Task: estimate the ωB97X-D3(BJ) result for gaseous AlCl2(hfac)⁺ (doublet, cation of: dichloro(hexafluoroacetylacetonato)aluminium).
Answer: zero-point energy 1.930 eV

Task: estimate the ωB97X-D3(BJ) result for gaseous Zr(OtBu) (name: (tert-butoxo)zirconium).
Answer: zero-point energy 3.432 eV

Q: What does ωB97X-D3(BJ) give for gaseous BMe2(OMe)⁺ (doublet, cation of: methoxydimethylborane)?
A: The zero-point energy is 3.202 eV.

Task: estimate the ωB97X-D3(BJ) result for gaseous B(O)Me (name: methyloxoboron).
Answer: zero-point energy 1.187 eV, lowest harmonic wavenumber 364 cm-1 and highest harmonic wavenumber 3162 cm-1